Computed values

formula; case; theory; average effective coordination number of Mn; mean bond length around Mn [Å]; average effective coordination number of Zr; mean bond length around Zr [Å]; average effective coordination number of O; mean bond length around O [Å]
polar Pca2₁ phase of ZrO2 with 3.12 cat.% Mn and compensating vacancies on 1.56% of O sites; zero stress, one Zr31MnO63 special quasirandom structure (SQS); r²SCAN+rVV10; 5.6; 2.163; 6.7; 2.143; 3.4; 2.143